Computed values

compound	space group	measured	functional	result
Gd$_{3}$SbO$_{3}$	C2/m, monoclinic	-	r²SCAN	calculated least direct gap 0.98 eV
K2LiRhCl6	P-3m1	-	HSE06	calculated least direct gap 3.34 eV
Rb$_{2}$MgSiS$_{4}$	I$\bar{4}$2m, tetragonal	-	HSE06	calculated least direct gap 4.88 eV
LiCaZnO$_{2}$F	P3m1, trigonal	-	HSE06	calculated least direct gap 4.16 eV; density 3.55 g/cm³
K$_{2}$PtTe$_{2}$	Immm, orthorhombic	-	HSE06	calculated least direct gap 2.17 eV
Rb3SbBrCl5	P1	-	HSE06	calculated least direct gap 4.13 eV
beta-Ga2O3	C2/m	smallest direct gap 4.9 eV (β, ARPES), density 5.88 g/cm³ (β, X-ray density)	HSE06	calculated least direct gap 4.17 eV; density 5.91 g/cm³
half-Heusler HfCoBi	-	-	HSE06	calculated least direct gap 1.94 eV
BaCuAs	P63/mmc	-	HSE06	calculated least direct gap 0.73 eV
Na$_{6}$O(SeO$_{4}$)$_{2}$	Fm$\bar{3}$m, cubic	-	HSE06	calculated least direct gap 3.31 eV
Ca$_{2}$Ge$_{2}$ICl$_{5}$	P$\bar{3}$m1, trigonal	-	HSE06	calculated least direct gap 0.55 eV
α-AgVO3	C2/c	-	HSE06	calculated least direct gap 3.18 eV